DFT results

According to r²SCAN, the (001) tetragonal Sc₂Cu₂Sr₃O₅S₂ surface (I4/mmm) (terminated by a half layer of Cu, with S beneath) has an outer atoms move out from slab middle (Cu) of -0.53 Å.